Simulation summary

AlScMgO4 (#160), (11-20) slab, 6.5 Å film | revPBE (remark: doubtful: it includes the strain energy of another functional's geometry) | surface formation energy 1.13 J/m²
AuRbS (#63), (100) slab, 16.5 Å film | PBEsol | surface formation energy 0.19 J/m²
ordered Cd0.5Hg0.5Te (#156), (11-20) slab, 9.2 Å film | PBE+D3(BJ) (remark: doubtful: it includes the strain energy of another functional's geometry) | surface formation energy 0.36 J/m²
rock-salt TiN (Fm-3m), (110) surface, 7.5 Å film | MEAM (force field) | surface formation energy 2.49 J/m²
HInO2 (#31), (100) slab, 9.8 Å film | LDA | surface formation energy 1.43 J/m²
PtNiSi2 (Pmn21), (100) surface, 5.2 Å film | r2SCAN (remark: doubtful: it includes the strain energy of another functional's geometry) | surface formation energy 1.74 J/m²
TiO2 (#152), (10-11) slab, 3.9 Å film | LDA+U (remark: doubtful: it includes the strain energy of another functional's geometry) | surface formation energy 0.57 J/m² [experiment: TiO2 (rutile, P42/mnm): mean surface energy = 2.2 J/m² (anhydrous surface)]
SnSc2O5 (#63), (001) slab, 15.7 Å film | PBEsol | surface formation energy 1.41 J/m²